First-principles data

According to r2SCAN, Ga₃P₂Sb [I-4m2, tetragonal] (+2.4% biaxial strain parallel to (001), zero out-of-plane strain) has a strain energy of 12.75 meV/atom and a half-trace of the in-plane stress tensor (compression negative) of 3.649 GPa.
At the PBEsol level, AlB₃N₄ [P-43m, cubic] (-1.5% strain applied along the [110] axis) shows a strain energy of 3.082 meV/atom and a σ_uniaxial (tensile > 0) of -9.406 GPa.
At the PBEsol level, MgKPCl₆ [P312, trigonal] (under biaxial strain of +1.2% in the (10-10) plane) shows a strain energy of 0.697 meV/atom and a half-trace of the in-plane stress tensor (compression negative) of 0.342 GPa.
At the PBEsol level, WIn₆O₁₂ [R-3, rhombohedral] (under biaxial strain of +1.5% in the (0001) plane) shows a strain energy of 4.147 meV/atom and a half-trace of the in-plane stress tensor (compression negative) of 3.495 GPa.
According to r2SCAN, AgLaOSe [P4/nmm, tetragonal] (-2% strain applied along the [001] axis) has a strain energy of 1.550 meV/atom and a σ_uniaxial (tensile > 0) of -1.226 GPa.
At the PBEsol level, Ga₆P₂AsSb₃ [P3m1, trigonal] (+2.4% strain applied along the [0001] axis) shows a strain energy of 5.084 meV/atom and a σ_uniaxial (tensile > 0) of 2.745 GPa.
At the r2SCAN level, infinite-layer NiLaO₂ (under biaxial strain of -2% in the (100) plane) (remark: doubtful) shows a strain energy of 10.42 meV/atom and a half-trace of the in-plane stress tensor (compression negative) of -6.667 GPa.
According to PET-OMat-S (machine-learned potential), ordered CuBS₁.₅Se₀.₅ [C2, monoclinic] (under biaxial strain of +1% in the (001) plane) has a strain energy of 1.791 meV/atom and a half-trace of the in-plane stress tensor (compression negative) of 1.871 GPa.
According to PET-OMat-S (machine-learned potential), lithium oxide (Li₂O) [Fm-3m, cubic] (+1.5% strain applied along the [111] axis) has a strain energy of 0.819 meV/atom and a σ_uniaxial (tensile > 0) of 2.059 GPa.
At the r2SCAN level, Na₆K₃As₂P [Immm, orthorhombic] (under biaxial strain of +1.5% in the (010) plane) shows a strain energy of 1.557 meV/atom and a half-trace of the in-plane stress tensor (compression negative) of 0.674 GPa.
At the r2SCAN+D3(BJ) level, 2H-tungsten diselenide [P6₃/mmc, hexagonal] (+3% axial strain along [11-20] at fixed cross-section) shows a strain energy of 10.70 meV/atom and a σ_uniaxial (tensile > 0) of 5.437 GPa.
According to EAM (force field), AgCo₂Zr₂ [Immm, orthorhombic] (under biaxial strain of +1.5% in the (001) plane) (remark: doubtful: it relaxed to a cell whose proportions differ from the given one's by over 8%) has a strain energy of 3.371 meV/atom and a half-trace of the in-plane stress tensor (compression negative) of 2.076 GPa.
According to r2SCAN, HgSb₂Se₂Cl₂ [C2/m, monoclinic] (under biaxial strain of +1.6% in the (001) plane) has a strain energy of 1.754 meV/atom and a half-trace of the in-plane stress tensor (compression negative) of 0.577 GPa.
According to PBEsol, stannite ZnCu₂SiTe₄ (-1.5% strain applied along the [110] axis) has a strain energy of 1.327 meV/atom and a σ_uniaxial (tensile > 0) of -1.097 GPa.
According to MACE-MPA-0+D3(BJ) (machine-learned potential), 2H delafossite cuprous aluminate (under biaxial strain of -1.2% in the (11-20) plane) has a strain energy of 4.283 meV/atom and a half-trace of the in-plane stress tensor (compression negative) of -5.820 GPa.
At the PET-MAD-S 1.6 (machine-learned potential) level, IrNbTaTi [F-43m, cubic] (-1.5% biaxial strain parallel to (001), zero out-of-plane strain) shows a strain energy of 9.480 meV/atom and a half-trace of the in-plane stress tensor (compression negative) of -6.394 GPa.